Simulation summary

| compound | symmetry | theory | remark | result |
|---|---|---|---|---|
| Bi4Cu3La3 | No. 220 | GW (G0W0 from r2SCAN) | - | computed VBM–CBM gap 0.62 eV |
| CuCsSe | No. 63 | DFT-HSE06 | - | electron effective mass 0.39 m_0 |
| Al12Hf | No. 225 | DFT-r2SCAN | - | electronic DOS in a window of about ±0.4 eV centered on the Fermi energy 0.377 states/eV per atom |
| NaAuS | P63/mmc | PET-MAD-S 1.6 (machine-learned potential) | doubtful: the cell is unstable against strain in DFT | elastic modulus C11 95.08 GPa; elastic modulus C12 97.85 GPa; elastic modulus C13 16.50 GPa; elastic modulus C33 42.56 GPa; elastic modulus C44 9.62 GPa |